When the (010) orthorhombic Nb$_3$CN$_2$ surface in #71 (4.4 Å film) is calculated with optB88-vdW (remark: doubtful: it includes the strain energy of another functional's geometry), the γ$_{surf}$ is 1.53 J/m². When the (010) δ-PbCsI$_3$ surface in #62 (9.5 Å film) is calculated with PET-MAD-S 1.6 (machine-learned potential), the γ$_{surf}$ is 0.17 J/m². When the (111) cubic Rh surface in #225 (10.9 Å film) is calculated with PBEsol, the γ$_{surf}$ is 2.44 J/m². When the (11$\bar{2}$0) rhombohedral GaBAs$_2$ surface in #160 (5.5 Å film) is calculated with LDA (remark: doubtful: it includes the strain energy of another functional's geometry), the γ$_{surf}$ is 0.85 J/m². When the (010) monoclinic Sn$_2$Ni$_3$Ag$_2$ surface in #8 (8.0 Å film) is calculated with MACE-MPA-0 (machine-learned potential), the γ$_{surf}$ is 0.93 J/m². We ran SevenNet-0 (machine-learned potential) on the (100) tetragonal CoLaSi surface in #129 (8.1 Å film) and found that its γ$_{surf}$ is 0.99 J/m². We ran PBEsol on the (11$\bar{2}$0) hexagonal Cu$_2$ScN$_2$Cl surface in #187 (4.8 Å film) and found that its γ$_{surf}$ is 0.74 J/m². We ran PET-OMat-S (machine-learned potential) on the (11-20) surface of MoGeC2 in P3m1 (8.0 Å film) and found that its γ$_{surf}$ is 1.71 J/m².